First-principles data

compound  symmetry  method  energy of mixing from CuInSnSe4 and AgInSnSe4 in the Imma structure [meV/atom]
orthorhombic CuAgIn2Sn2Se8  Imm2  HSE06  5.695